Computed values

DFT-HSE06 run on NaScRhAs (F-43m, no. 216) finished: computed E_gap = 0.10 eV
r²SCAN+U run on InNbF6 (R-3) finished: computed E_gap = 3.07 eV